Simulation summary

r2SCAN meta-GGA predicts that Ca2Pt4AgSb3 (P-4m2) has an interband contribution to ε2 at 0.5 eV of 43, an interband contribution to ε2 at 0.75 eV of 25, an interband contribution to ε2 at 1 eV of 21, an interband contribution to ε2 at 1.25 eV of 17, an interband contribution to ε2 at 1.5 eV of 19 and an interband contribution to ε2 at 2 eV of 10.